DFT results

Within transition-state theory on optB88-vdW//r²SCAN+rVV10, the reaction F* + HfCl4 → Cl* + HfFCl3 on amorphous HfO2 with 6.7 F per nm² (1.19 nm² cell, gas at 10 Pa) (remark: not checked against measurements; one patch of a glass that a learned potential made; the slab has a lower form) is found to have a −k_B d ln k_des/d(1/T) of the gaseous product at 250 °C of 1.49 eV and a log10 of the desorption rate constant of the gaseous product in s⁻¹ at 250 °C of 3.9.